Simulation summary

Crystal, Space group, System, observed, Functional, Remark, Specific surface energy [J/m²]
AgAl5(100) surface, #12, 7.0 Å thick layer, -, optB86b-vdW, doubtful: it includes the strain energy of another functional's geometry, 0.97
NiRhCuAl(110) surface, #25, 6.4 Å thick layer, -, GGA-PBE, doubtful: it includes the strain energy of another functional's geometry, 1.31
α-HGaO2, Pnma, "(010) surface, 4.5 Å film", -, MACE-MPA-0 (machine-learned potential), -, 1.00
Sc3Cd(0001) surface, #194, 13.0 Å thick layer, -, GGA-PBE, -, 1.17
WGeSi(010) surface, #8, 6.9 Å thick layer, -, GGA-PBEsol, -, 2.21
anatase HfO2(001) surface, #141, 5.3 Å thick layer, -, PW91, doubtful: it includes the strain energy of another functional's geometry, 1.27
GaAlN2, P4/mmm, "(110) surface, 10.4 Å film", -, GGA-PBE, doubtful: it includes the strain energy of another functional's geometry, 0.91
rutile-type SiO2(110) surface, -, 12.0 Å thick layer, "SiO2 (amorphous): mean surface energy 0.259 J/m² (296 K, surface in air, HF solution calorimetry)", RPBE, doubtful: it includes the strain energy of another functional's geometry, 0.79
AlB2-type LuB2, P6/mmm, "(11-20) surface, 6.4 Å film", -, rev-vdW-DF2, doubtful: it includes the strain energy of another functional's geometry, 2.80
PdNiSi2(010) surface, #31, 5.4 Å thick layer, -, r²SCAN, doubtful: it includes the strain energy of another functional's geometry, 1.81
Ga2Al2As3Sb(11-20) surface, #160, 4.1 Å thick layer, -, GGA-PBEsol, -, 0.56
rocksalt CsCl(001) surface, -, 6.9 Å thick layer, -, r2SCAN+D3(BJ), -, 0.15